Simulation summary

| Formula | Space group | System | Functional | Remark | Result |
|---|---|---|---|---|---|
| monoclinic HfO2 | P21/c | Ta on Hf's site next to Y on Hf's site, charge +1, spin 1/2, about C1 symmetry | PBEsol on HSE06 geometries | - | net unpaired spin on all hafnium atoms combined -0.04 electrons; net unpaired spin on all oxygen atoms combined 1.05 electrons; net unpaired spin on all tantalum atoms combined 0.00 electrons; net unpaired spin on all yttrium atoms combined 0.00 electrons |
| zircon-type HfSiO4 | - | yttrium–lanthanum complex (YHf–LaHf), spin-1 center in the 0 charge state, symmetry close to C1 | PBEsol on HSE06 geometries | the defect's images may have set the spin's place | net unpaired spin on all hafnium atoms combined -0.02 electrons; net unpaired spin on all lanthanum atoms combined 0.03 electrons; net unpaired spin on all oxygen atoms combined 2.01 electrons; net unpaired spin on all silicon atoms combined -0.02 electrons; net unpaired spin on all yttrium atoms combined 0.00 electrons |
| HfZrO4 | Pc | Sc on Hf's site next to Ti on Hf's site, polar orthorhombic phase, Hf and Zr in alternate (001) planes, charge 0, spin 1/2, about C1 symmetry | hybrid DFT (HSE06) | a lower, rearranged state exists | net unpaired spin on all hafnium atoms combined 0.00 electrons; net unpaired spin on all oxygen atoms combined 1.06 electrons; net unpaired spin on all scandium atoms combined -0.01 electrons; net unpaired spin on all titanium atoms combined -0.03 electrons; net unpaired spin on all zirconium atoms combined -0.01 electrons |